Computed values

| Formula | Space group | System | Functional | Remark | Result | observed |
|---|---|---|---|---|---|---|
| HfO$_2$PbS | #123 | under an applied pressure of 3 GPa | GGA-PBE | - | cell length a 4.112 Å; lattice constant c 5.133 Å; ρ 8.605 g/cm³; mean nearest-neighbour distance 2.328 Å; mean bond length between the Pb site and its 4 nearest neighbours 2.907 Å | - |
| Al$_2$As$_2$InSb | #44 | - | r2SCAN meta-GGA | - | cell length a 4.211 Å; length of lattice vector b 4.240 Å; lattice constant c 17.92 Å; ρ 4.571 g/cm³; mean nearest-neighbour distance 2.544 Å; shortest bond length from In to its first coordination sphere 2.638 Å | - |
| AsGaInSb | #25 | - | GGA-PBE | - | cell length a 4.359 Å; length of lattice vector b 4.388 Å; lattice constant c 6.214 Å; ρ 5.327 g/cm³; mean nearest-neighbour distance 2.625 Å; shortest bond length from Ga to its first coordination sphere 2.571 Å | - |
| BrFRb$_2$ | #127 | - | GGA-PBE | - | cell length a 8.108 Å; lattice constant c 3.937 Å; ρ 3.462 g/cm³; mean nearest-neighbour distance 2.965 Å; shortest bond length from F to its first coordination sphere 2.753 Å; longest F–neighbour distance in the first coordination sphere 2.753 Å | - |
| EuGaO3 | C2/m | +0.8% uniaxial strain along [100] | GGA-PBEsol | - | cell length a 13.01 Å; length of lattice vector b 3.652 Å; lattice constant c 5.806 Å; ρ 6.505 g/cm³; mean nearest-neighbour distance 1.976 Å; shortest bond length from Eu to its first coordination sphere 2.313 Å | - |
| Cd$_2$MgO$_6$Zn$_3$ | #8 | - | GGA-PBE | - | cell length a 12.49 Å; length of lattice vector b 3.396 Å; lattice constant c 8.031 Å; ρ 5.443 g/cm³; mean nearest-neighbour distance 2.034 Å; β angle of the conventional unit cell 104.2 ° | - |
| PtPdNi2 | P4mm | - | GGA-PBE | - | cell length a 2.716 Å; lattice constant c 7.206 Å; ρ 13.08 g/cm³; mean nearest-neighbour distance 2.541 Å | - |
| Cr$_2$Cs$_2$O$_{13}$Ti$_4$ | #12 | - | PBE+U | - | cell length a 16.12 Å; length of lattice vector b 3.960 Å; lattice constant c 9.076 Å; β angle of the conventional unit cell 100.3 ° | - |
| O$_4$ScTa | #7 | under an applied pressure of 12 GPa | GGA-PBEsol | - | cell length a 4.867 Å; length of lattice vector b 5.059 Å; lattice constant c 4.947 Å; ρ 7.980 g/cm³; mean nearest-neighbour distance 1.979 Å; shortest bond length from Sc to its first coordination sphere 2.010 Å | - |
| As$_2$CCa$_3$Ti | #187 | under an applied pressure of 4 GPa | GGA-PBE | not the ground state | cell length a 3.709 Å; lattice constant c 12.78 Å; ρ 3.597 g/cm³; mean nearest-neighbour distance 2.574 Å; shortest bond length from Ca to its first coordination sphere 2.600 Å; longest Ca–neighbour distance in the first coordination sphere 2.906 Å | - |
| CaCu5-type Ni$_5$Th | - | - | GGA-PBEsol | - | cell length a 4.870 Å; lattice constant c 3.935 Å; ρ 10.79 g/cm³; mean nearest-neighbour distance 2.484 Å; shortest bond length from Th to its first coordination sphere 2.812 Å; longest Th–neighbour distance in the first coordination sphere 3.131 Å | a = 4.941, c = 4 Å (D2d) |
| AlFeNi$_2$ | #123 | +3% uniaxial strain parallel to [001] | GGA-PBE | - | cell length a 2.642 Å; lattice constant c 6.774 Å; ρ 7.033 g/cm³; mean nearest-neighbour distance 2.512 Å; shortest bond length from Fe to its first coordination sphere 2.540 Å; longest Fe–neighbour distance in the first coordination sphere 2.642 Å | - |
| CGe$_2$Si | #187 | - | rev-vdW-DF2 | - | cell length a 3.689 Å; lattice constant c 7.503 Å; ρ 3.481 g/cm³; mean nearest-neighbour distance 2.130 Å; shortest bond length from Si to its first coordination sphere 2.130 Å; longest Si–neighbour distance in the first coordination sphere 2.130 Å | - |
| Ti3NbB4 | Pm | - | GGA-PBE | - | cell length a 4.614 Å; length of lattice vector b 3.071 Å; lattice constant c 6.138 Å; ρ 5.342 g/cm³; mean nearest-neighbour distance 2.093 Å; β angle of the conventional unit cell 90.08 ° | - |
| GaInSb$_2$ | #156 | - | GGA-PBE | - | cell length a 4.533 Å; lattice constant c 7.476 Å; ρ 5.343 g/cm³; mean nearest-neighbour distance 2.745 Å; shortest bond length from Sb to its first coordination sphere 2.704 Å; longest Sb–neighbour distance in the first coordination sphere 2.872 Å | - |
| CoK$_4$O$_7$Si$_2$ | #2 | - | PBE+U | - | cell length a 6.198 Å; length of lattice vector b 6.874 Å; lattice constant c 7.015 Å | - |
| C$_2$Ge$_3$Si$_4$Sn | #8 | biaxially strained by -1% in the (001) plane | r2SCAN meta-GGA | - | cell length a 12.10 Å; length of lattice vector b 3.623 Å; lattice constant c 9.004 Å; ρ 4.546 g/cm³; mean nearest-neighbour distance 2.074 Å; shortest bond length from Si to its first coordination sphere 1.882 Å | - |
| S$_3$TeW$_2$ | #44 | -0.5% uniaxial strain parallel to [100] | PBE+D3(BJ) | - | cell length a 3.218 Å; length of lattice vector b 25.84 Å; lattice constant c 5.565 Å; ρ 8.489 g/cm³; mean nearest-neighbour distance 2.458 Å; shortest bond length from Te to its first coordination sphere 2.706 Å | - |
| α-HgI$_2$ | - | - | r²SCAN+D3(BJ) | - | cell length a 4.419 Å; lattice constant c 12.56 Å; ρ 6.151 g/cm³; mean nearest-neighbour distance 2.825 Å | a = 4.361 Å (red, tetragonal (C13)), density 6360 kg/m³ (298 K) |
| As$_6$Ca$_5$Fe$_2$ | #55 | - | GGA-PBE | - | cell length a 11.44 Å; length of lattice vector b 13.19 Å; lattice constant c 4.085 Å | - |
| MoN$_2$W | #9 | biaxially strained by -1% in the (001) plane | r2SCAN meta-GGA | - | cell length a 5.680 Å; length of lattice vector b 9.938 Å; lattice constant c 5.703 Å; ρ 12.70 g/cm³; mean nearest-neighbour distance 2.151 Å; shortest bond length from N to its first coordination sphere 2.137 Å | - |
| Bi$_2$Cl$_8$S$_2$Zn$_3$ | #12 | biaxially strained by -0.5% in the (001) plane | PBE+D3(BJ) | - | cell length a 12.33 Å; length of lattice vector b 7.178 Å; lattice constant c 8.995 Å; ρ 4.527 g/cm³; mean nearest-neighbour distance 2.548 Å; shortest bond length from Bi to its first coordination sphere 2.664 Å | - |
| cinnabar-type HgSe | - | biaxially strained by +2.25% in the (0001) plane | PBE+D3(BJ) | - | cell length a 4.377 Å; lattice constant c 9.598 Å; ρ 8.747 g/cm³ | unstrained HgSe (zincblende, F-43m): density 8.22 g/cm³ |
| HfZrO4 | Pmmn | +2.4% biaxial strain in the (001) plane | GGA-PBE | - | cell length a 3.692 Å; length of lattice vector b 3.692 Å; lattice constant c 10.42 Å; ρ 7.803 g/cm³; mean nearest-neighbour distance 2.095 Å; shortest bond length from Hf to its first coordination sphere 2.090 Å | - |